1. the aqueous cleavage of the Si-C bond of SiF3-C6H5 (a cluster model of a low-k film, as made or after a plasma) by HF2⁻, 3 further explicit waters, etchant at 1 mol/L, associative path: PBE0-D3(BJ)/SMD//B3LYP-D4 (remark: this method missed its lab check; no saddle was found, so a constrained structure stands in for it) Gibbs free energy of the first transition state (Si-F bond formation) relative to the separated reactants at 25 °C 34.2 kJ mol⁻¹
2. H₂PO₄⁻ attack on Zn(OH)(H₂O)₂–OZn(OH)(H₂O)₂ with Zn–O bond rupture in water (molecular model of indium, gallium, zinc or tin oxides such as IGZO or ITO), 3 further explicit waters, etchant at 1 mol/L, a path on which the metal first binds the new group: LC-ωPBE-D3(BJ)/SMD//B3LYP-D4 (remark: this method missed its lab check; includes the metal's uptake of water; the metal may hold too few waters; forms with a further bridge, which can be much lower, were left out) Gibbs free energy of the first transition state (Zn-O bond formation) relative to the separated reactants at 25 °C -16.9 kJ mol⁻¹, G(INT2) − G(separated reactants) at 25 °C (bond intact, new non-aqua ligand on the metal) -25.3 kJ mol⁻¹, free energy of the third transition state (Zn-O bond breaking) with respect to the isolated reactants at 25 °C -21.4 kJ mol⁻¹